First-principles data

| Formula | Symmetry | Case | Method | Remark | Result |
|---|---|---|---|---|---|
| hydroxylated β-Ga2O3(010), with 5.8 terminal OH and 5.8 bridging OH per nm² | - | Ga atom (in GaHO; bonded to O, and to 4 O of the surface) of the adsorbed product of the step (O)2GaEt* + H2O → (O)2Ga(OH)* + C2H6 (earlier: GaEt3 binds at O-H and loses Et as C2H6, then the grafted group loses Et as C2H6 to another O-H), coverage 0.73 per nm² | r²SCAN ΔSCF on r²SCAN+rVV10 geometries | its lab check passed, but had no case like this; its calibration, in a metal, may not carry over; the product may have lower forms | Ga 2p3/2 BE (vs. E_vac of the adsorbate-free surface, one-point calibration to experiment) 1122.44 eV |
| bare Co(0001) surface | - | surface Co atom (bonded to 9 Co, and to N of the adsorbate; 0.2 Å above the adsorbate-free surface's top heavy atom) beside reacted N2O (split into N2 (on Co) and O (on Co)), areal coverage of 1.19 per square nanometer | PBEsol ΔSCF on r²SCAN+rVV10 geometries | its calibration, in a metal, may not carry over; other products may be lower; about the mean of a spin-split line | Co 2p3/2 core-level binding energy relative to E_F (calibrated against one experimental peak) 778.30 eV |
| Al₇BN₈ | Cm | substitutional Zn on the B site, alloy with an ordered atomic arrangement | DD-RSH-CAM | a lower state may be missing; this method missed its lab check on levels | 0–0 transition energy for electron capture starting from charge state 0 4.80 eV; structural relaxation energy after a defect of charge 0 captures an electron 0.86 eV; average vibrational quantum for electron capture by a centre of charge 0 72 meV; Huang–Rhys factor S (lower bound, electron capture, q = 0) 11.9; classical barrier for electron capture by multiphonon emission at a center of charge 0 4.53 eV; peak photon energy emitted if electron capture by the 0 charge state is radiative 3.94 eV |
| OH-covered a-SiO₂ with 4.1 OH nm⁻² | - | reaction O-H* + (O)2SiHCl* → (O)3SiH* + HCl (later ligand exchange; following O-H* + SiHCl3 → O-SiHCl2* + HCl and then O-H* + O-SiHCl2* → (O)2SiHCl* + HCl; the grafted Si is bonded to two O of the surface), 1.45 nm² supercell | transition-state theory on HSE06-D3(BJ)//r²SCAN+rVV10 | r2SCAN+rVV10 missed its lab check on barriers; may be largely strain; one patch of a glass that a learned potential made | decadic logarithm of the kinetic constant for passing over the barrier, k in s⁻¹, at 100 °C -16.0; decadic logarithm of the kinetic constant for passing over the barrier, k in s⁻¹, at 200 °C -10.0; decadic logarithm of the kinetic constant for passing over the barrier, k in s⁻¹, at 300 °C -6.1; decadic logarithm of the kinetic constant for passing over the barrier, k in s⁻¹, at 400 °C -3.3 |
| diamond (C) | - | substitutional O dopant neighboring a substitutional Sn dopant, in the q = 0 charge state | r²SCAN | such values missed their lab check | initial-state E_B(defective) − E_B(pristine) for C 1s, averaged over 2 atoms 2.9 Å from the defect center 0.14 eV; average initial-state C 1s core-level shift (CLS, binding-energy scale) from pristine bulk for 2 atoms in the shell 3.0 Å from the defect center, lower in value of the shell's 2 environments -0.10 eV; initial-state C 1s core-level binding energy shift relative to the pristine crystal for an atom 3.0 Å from the defect center (higher value of 2 inequivalent site types at that distance) 0.21 eV; C 1s initial-state CLS (binding-energy scale, perfect-crystal reference) of one atom at a distance of 3.3 Å from the defect centre 0.23 eV |
| Ir₅La | P6/mmm | at the r2SCAN equilibrium geometry | PBEsol | - | ballistic conductance per unit area across the (0001) plane 1.13 ×10¹⁵ S/m²; ballistic conductance per unit area across the (101̄0) plane 0.819 ×10¹⁵ S/m²; ballistic conductance per unit area across the (112̄0) plane 0.840 ×10¹⁵ S/m²; ballistic conductance per unit area across the (101̄1) plane 1.06 ×10¹⁵ S/m² |
| wurtzite AlN alloyed with B at 8.33% of the cation sites | - | (0001) film, ε_xx = ε_yy = -3%, single SQS cell (Al₄₄B₄N₄₈), lowest unconstrained switching pathway found, 48 f.u. switched | PBEsol | not checked against measurements | polarisation switching barrier 94.1 meV per formula unit |
| gaseous NbF2Cl2⁻ | - | triplet, anion of: dichlorodifluoroniobium | ωB97X-D3(BJ) | a ground state's spin is unsure | niobium–fluorine distance (centre to ligand) 1.950 Å; niobium–chlorine distance (centre to ligand) 2.407 Å; Cl–Nb–Cl valence angle 102 °; chlorine–niobium–fluorine angle 111 °; F–Nb–F valence angle 110 ° |
| amorphous HfO₂ film surface with an areal OH density of 6.7/nm² | - | reaction C2H5O* + H* → EtOH at a full inhibitor layer of ethanol (bound by EtOH + OH* → C2H5O* + H2O; 5.9 per nm²), surface cell area 1.19 nm² | HSE06-D3(BJ)//r²SCAN+rVV10 | r2SCAN+rVV10 missed its lab check on layers' densities and losses; one patch of a glass that a learned potential made | energy barrier to reaction 0.57 eV; ΔE_r (products adsorbed on the surface) 0.21 eV; overall reaction energy to the desorbed, non-interacting products 1.08 eV; byproduct desorption energy, E_des 0.86 eV |
| clean NiAl(110) slab | - | F atom (bonded to 2 Al of the surface; one of 2 alike) of reacted NF3 (split into N (on Al and Ni) and 3 × F (on Al)), areal coverage of 1.08 per square nanometer | PBEsol ΔSCF on r²SCAN+rVV10 geometries | its lab check passed, but had no case like this; other products may be lower | F 1s core-level binding energy relative to E_F (calibrated against one experimental peak) 685.12 eV |
| splitting of chemisorbed CH₃C into adsorbed CH₂C and a hydrogen adatom on Si-terminated NiSi₂(111) | - | - | optB88-vdW//rev-vdW-DF2 | not checked against measurements | reaction energy with each species adsorbed separately -0.01 eV |
| bare amorphous InGaZnO4 | - | F atom (bonded to Mo, and to Zn of the surface) of intact adsorbed MoF6, coverage 0.86 per nm² | r²SCAN+rVV10 | one small patch, and a learned potential made the glass; partly dissociated, with a bond stretched by over 18%; a bond of the surface opens | length of the F–Mo bond 1.97 Å; adsorbate–substrate bond distance d(F–Zn) 2.18 Å; Δz above the uppermost heavy atom of the adsorbate-free surface 0.5 Å |
| gas-phase reaction e + AlCl₂(NH₂) → AlCl(NH₂) + Cl⁺ + 2e | - | - | ωB97M-V//ωB97X-D3(BJ) | not checked against measurements | thermochemical threshold at 0 K 18.17 eV |
| anion-substituted WZ AlN ([P] = 4.17% of anions) | - | unstrained Al₄₈P₂N₄₆ supercell | HSE06 | - | basal-plane static dielectric constant at fixed strain 8.06; ε_zz (static, z ∥ c) at constant strain 9.86 |
| gas-phase silyl group transfer between NbBr₅ and Si₂H₆ producing Nb(SiH₃)Br₄ and SiH₃Br | - | - | ωB97M-V on a saddle from the learned potential OrbMol-v2 | not checked against measurements; DFT didn't confirm this saddle | singlet TS electronic energy with respect to the isolated reactants 113.7 kJ/mol |
| unmodified Cu₂O (111) surface | - | ordered monolayer of the phosphonic acid C6H6F9O3P (R-PO(OH)2 → RPO3H* + H*, R = 1H,1H,2H,2H-perfluorohexyl, H* on a surface anion), packing density 1.61 molecules/nm², 1 per supercell | rev-vdW-DF2 | not checked against measurements; a non-stoichiometric surface may be more stable; protons moved, so the layer isn't quite the equation's product; includes a rearrangement of the surface | energy change per molecule on reaction of the gas with the uncoated surface (negative if energy is released) -2.65 eV; reaction energy per unit area relative to the uncoated surface and gas-phase molecules (negative = favorable) -4.3 eV/nm² |